Relaxed structures from a DFT study of the gas-phase protolysis RhCl3 + CH3CH2OH → Rh(CH3CH2O)Cl2 + HCl

They can include metastable forms and fragments. Learned potentials proposed many of the starting structures.

A free molecule (2 C, 2 Cl, 5 H, 1 O and 1 Rh atoms, singlet), relaxed in ωB97X-D3(BJ):
11
pbc="F F F"
Rh 1.998 -0.658 -0.24
C -1.059 0.811 -0.232
H -2.158 0.771 -0.172
H -0.748 1.867 -0.222
H -0.747 0.361 -1.186
C -0.458 0.064 0.944
H -0.782 0.501 1.904
H -0.741 -1.002 0.94
O 0.97 0.153 0.973
Cl 1.939 -0.042 -2.329
Cl 1.786 -2.827 -0.38

A free molecule (2 C, 2 Cl, 5 H, 1 O and 1 Rh atoms, triplet), relaxed in ωB97X-D3(BJ):
11
pbc="F F F"
Rh -0.978 -1.265 1.383
C 1.143 0.61 -0.572
H 1.239 -0.481 -0.687
H 1.545 1.085 -1.481
H 1.75 0.935 0.287
C -0.311 1.003 -0.385
H -0.425 2.097 -0.302
H -0.931 0.65 -1.228
O -0.858 0.46 0.811
Cl -0.777 -2.966 2.775
Cl -1.397 -2.128 -0.602

The reactants' complex (2 C, 3 Cl, 6 H, 1 O and 1 Rh atoms, singlet), relaxed in ωB97X-D3(BJ):
13
pbc="F F F"
Rh -0.353 -1.89 0.008
Cl 0.423 -1.389 -1.98
Cl 0.337 -3.979 0.034
Cl -2.466 -2.236 -0.477
C 1.186 1.139 0.637
H 1.797 2.026 0.414
H 1.735 0.259 0.266
H 1.071 1.062 1.729
C -0.159 1.264 -0.042
H -0.694 2.167 0.291
H -0.056 1.282 -1.138
O -0.973 0.123 0.336
H -1.849 0.173 -0.078
